r2SCAN + spin-orbit coupling predicts that PbMgTeO6 (space group P-31c) has a r2SCAN-calculated gap including spin-orbit effects of 0.72 eV.
r2SCAN meta-GGA predicts that orthorhombic BaLaMg$_{4}$Pt$_{2}$ (space group Amm2) has a bandwidth of hyperbolic dispersion of 0.00 eV and an average interband ε₂ between 800 and 2500 nm of 34.
r2SCAN+rVV10 gives NaCa2Al4(CO3)4(OH)8Cl (space group P4/nmm) a shear modulus G of 36.6 GPa, an elastic modulus of 95.0 GPa, a Poisson ratio (ν) of 0.30, a calculated density of 2.55 g/cm3, a bulk modulus B of 78.1 GPa and a universal anisotropy index A^U of 0.13. In the lab, it shows a density of 2.51 g/cm³ (tunisite).
r2SCAN meta-GGA predicts that trigonal Li$_{3}$SmBi$_{2}$ (space group P$\bar{3}$m1) has a dip position in the reflection spectrum of 520 nm and a reflectance at the dip minimum of 39 %.
r2SCAN meta-GGA gives monoclinic ZnVTeO$_{6}$ (space group C2/c) a calculated E$_{g}$^dir of 0.79 eV and a calculated E$_{gap}$ with SO coupling of 0.77 eV.
r2SCAN meta-GGA predicts that hexagonal YbIr$_{6}$Si$_{4}$ (space group P$\bar{6}$m2) has a mean Bader effective charge Q$_{B}$ of Yb of 1.58 e, a mean Bader effective charge Q$_{B}$ of Ir of -1.08 e and a mean Bader effective charge Q$_{B}$ of Si of 1.23 e.
r2SCAN meta-GGA gives 119Sn Mössbauer spectroscopy of orthorhombic Dy$_{2}$Rh$_{3}$Sn$_{5}$ (space group Cmc2$_{1}$) a site-averaged isomer shift δ$_{IS}$ (CaSnO$_{3}$ or SnO$_{2}$ reference) of 1.78 mm/s.
r2SCAN+U gives orthorhombic CuZnSnO$_{4}$ (space group Imma) a magnitude of e²qQ/h at the Zn site of 1.32 MHz, a frequency of the uppermost Zn NQR line of 0.374 MHz, a main component V$_{zz}$ of the EFG tensor at Sn of -4.16 ×10²¹ V/m² and an asymmetry parameter η of the Sn EFG tensor of 0.63.
r2SCAN meta-GGA gives CeF7K3 (space group Cm) an energy separation to the next conduction band of 0.11 eV, a hole effective mass of 14 m0, a density-of-states mass m$_{d}$* for holes of 13 m0, a valence-band effective DOS at room temperature of 1.1e+21 cm^-3 and an E(VB) − E(VB−1) of 0.00 eV.
r2SCAN+rVV10 predicts that La6Co2Ir (space group P-31m) has a saturation magnetisation μ_0M_s of 0.021 T and a spin polarisation at the Fermi level of 8 %.
r2SCAN meta-GGA predicts that Li3CaZn8 (space group P3m1) has a formation energy of -0.2 eV per atom.
r2SCAN meta-GGA gives orthorhombic Sb$_{2}$O$_{3}$ (space group P2$_{1}$2$_{1}$2$_{1}$) a per-atom electron population of the occupied Sb(5s) states of 1.5, a centroid of the occupied Sb 5s PDOS (E$_{VBM}$ = 0) of -5.87 eV, a per-atom electron population of the occupied Sb(5p) states of 1.6, a centroid of the occupied Sb 5p PDOS (E$_{VBM}$ = 0) of -3.30 eV, a per-atom electron population of the occupied O(2p) states of 5.0 and a centroid of the occupied O 2p PDOS (E$_{VBM}$ = 0) of -2.94 eV.
r2SCAN+rVV10 shifted to the HSE06 gap predicts that orthorhombic Ba$_{3}$BiP (space group Pnma) has a n(0) of 2.85, an ε$_{∞}$ of 8.13, a refractive index at 589 nm of 3.93, a birefringence Δn at long wavelengths of 0.103, a birefringence at 589 nm of 0.298 and an optical absorption edge at 1 μm⁻¹ (direct transitions only) of 1.45 eV.
r2SCAN meta-GGA predicts that Co2Pd3 (space group R-3m) has a bulk elastic modulus of 176 GPa.
HSE06 hybrid DFT gives KIr4O8 (space group I4/m) a calculated energy band gap of 0.0 eV.
r2SCAN meta-GGA gives tetragonal MgPd$_{6}$Sn (space group P4/mmm) a CIE L* of 84, an a* value of -2, a colour coordinate b* of 5 and a metric chroma C*$_{ab}$ of 6.
r2SCAN meta-GGA predicts that monoclinic YMgCo (space group C2/m) has a per-atom electron population of the occupied Y(4d) states of 2.3, an occupied Y 4d band center relative to the Fermi level of -1.55 eV, a per-atom electron population of the occupied Co(3d) states of 7.9 and an occupied Co 3d band center relative to the Fermi level of -2.17 eV.
r2SCAN meta-GGA predicts that monoclinic BiCo$_{2}$GaS$_{6}$ (space group P2$_{1}$/m) has a ΔE$_{hull}$ of 63 meV/atom, a cohesive energy of 3.74 eV per atom, a calculated density of 5.24 g/cm3 and an energy of formation including the spin-orbit interaction of -0.479 eV per atom.
r2SCAN meta-GGA gives PdAu8Al2 (space group C2/m) a volume-normalized absorption cross section of a small nanosphere in water (400–700 nm) of 24 μm²/μm³ and a volume-normalized absorption cross section of a small nanosphere in water (700–1350 nm) of 2.9 μm²/μm³.
r2SCAN meta-GGA gives hexagonal Zr$_{3}$Cu$_{2}$AuAl$_{3}$ (space group P$\bar{6}$2m) an average interband ε₂ between 800 and 2500 nm of 37.
HSE06 hybrid DFT gives tetragonal CsNaHgSe (space group P4/nmm) a calculated energy band gap of 0.4 eV.
r2SCAN meta-GGA predicts that tetragonal SrIrPdGa$_{2}$ (space group P4/nmm) has a reflectance at 450 nm of 54 %, a reflectance at 550 nm of 65 %, a reflectance at 633 nm of 64 % and a reflectance at 650 nm of 64 %.
r2SCAN meta-GGA gives monoclinic Ac$_{2}$MnScS$_{6}$ (space group P2$_{1}$/c) a mean Bader basin volume V$_{Bader}$ of Mn of 10.3 Å³, a mean Bader basin volume V$_{Bader}$ of Sc of 10.1 Å³, a mean Bader basin volume V$_{Bader}$ of Ac of 23.7 Å³ and a mean Bader basin volume V$_{Bader}$ of S of 27.2 Å³.
r2SCAN meta-GGA predicts that cubic Mg$_{2}$RhPd (space group Fm$\bar{3}$m) has an interband contribution to ε$_{2}$ at 3 eV of 9.7 and an interband contribution to ε$_{2}$ at 5 eV of 5.2.